Calculations on an ordered monolayer of the phosphonic acid C11H26NO3P (R-PO(OH)2 → RPO3H* + H*, R = 11-aminoundecyl, H* on a surface anion) on anatase-type TiO<sub>2</sub> with a clean exposed (101) plane with optB88-vdW on rev-vdW-DF2 geometries (remark: not checked against measurements; a small difference, which magnifies errors; at one density or more, protons moved, so the layer isn't quite the equation's product) yield a reaction energy per added molecule (on going from 3.45 to 5.17 per nm², negative if favourable) of -3.0 eV.
With BEEF-vdW on rev-vdW-DF2 geometries, we obtain for an ordered monolayer of the carboxylic acid C13H10O2 (R-COOH → RCOO* + ½ H2, R = biphenyl-4-yl) on bare Ta(110) (remark: not checked against measurements; a small difference, which magnifies errors; at one density or more, a carboxylate has bent over, and binds through its carbon too) a reaction energy per added molecule (on going from 3.72 to 4.35 per nm², negative if favourable) of -2.3 eV and a reaction energy per added molecule (on going from 4.35 to 5.21 per nm², negative if favourable) of 1.9 eV.